Simulation summary

As measured, GeO2 (rutile, P42/mnm) has a band gap of 4.68 eV. As measured, GeO2 (tetragonal, P42/mnm) has a density of 6.239 g/cm³ (298 K).
Q: What does HSE give for germanium oxide (GeO2) (space group #70)?
A: The calculated minimum direct band gap is 5.20 eV, the ρ is 4.31 g/cc and the decomposition energy ΔE_d (compound minus competing phases) is 52 meV atom⁻¹.

Experimentally, AlTi2C (P63/mmc) has a density of 4.1 g/cm³ (211 MAX phase).
Task: estimate the r²SCAN result for AlTi2C MAX phase (space group #194).
Answer: ρ 4.04 g/cc, decomposition energy ΔE_d (compound minus competing phases) -12 meV atom⁻¹, atomization energy per atom 5.93 eV/atom and Fermi-level density of states 0.31 per eV per atom